[r2SCAN on HSE06 geometries] Si, interstitial tantalum (Ta_i), charge +1, spin 1, about C3v symmetry, nucleus: Si with 4 Si at 2.33 to 2.36 Å, 4.82 Å from the atom with the most spin, mean of 3 alike (remark: the ground state is unsure; sensitive to the k-mesh; the isotropic part lacks core polarization): ²⁹Si a_iso = -15.7 MHz, ²⁹Si anisotropic hyperfine parameter b (with A∥ = a + 2b) = -1.69 MHz
[DD-PBE0 on HSE06 geometries] β-Si3N4, vacancy-silicon pair (Va_N–Si_N), charge -3, spin 1/2, on the N site with 3 Si at a mean 1.74 Å and the N site with 3 Si at a mean 1.74 Å, about C1 symmetry, nucleus: Si with 3 N at 1.85 to 1.90 Å and 1 Si at 2.34 Å, with the most spin (remark: the isotropic part lacks core polarization): ²⁹Si a_iso = -334 MHz, ²⁹Si anisotropic hyperfine parameter b (with A∥ = a + 2b) = -17.4 MHz
[DFT-HSE06] alpha-quartz SiO2, osmium-on-silicon substitution (Os_Si), charge +1, spin 1/2, about C2 symmetry, nucleus: Si with 4 O at 1.60 to 1.62 Å, 5.56 Å from the atom with the most spin, mean of 2 alike (remark: the isotropic part lacks core polarization): ²⁹Si a_iso = -0.30 MHz, ²⁹Si anisotropic hyperfine parameter b (with A∥ = a + 2b) = -0.12 MHz
[DFT-HSE06] 4H-SiC (space group P63mc), F on C's site next to a vacancy of C, 4H polytype, charge +2, spin 1/2, on the quasi-cubic site of C and the quasi-cubic site of C, about C1 symmetry, nucleus: Si with 2 C at 2.01 to 2.04 Å and 3 Si at 2.35 to 2.65 Å, 2.65 Å from the atom with the most spin (remark: the isotropic part lacks core polarization): ²⁹Si a_iso = 91.7 MHz, ²⁹Si anisotropic hyperfine parameter b (with A∥ = a + 2b) = -9.33 MHz
[PBEsol on HSE06 geometries] zinc-blende SiGe (space group F-43m), vacancy of Si next to interstitial H, an ordered alloy, charge -2, spin 1/2, about Cs symmetry, nucleus: Si with 4 Ge at 2.40 to 2.43 Å, 4.47 Å from the atom with the most spin, mean of 2 alike (remark: rough, as it's sensitive to the k-mesh; the isotropic part lacks core polarization): ²⁹Si a_iso = -6.19 MHz, ²⁹Si anisotropic hyperfine parameter b (with A∥ = a + 2b) = -1.67 MHz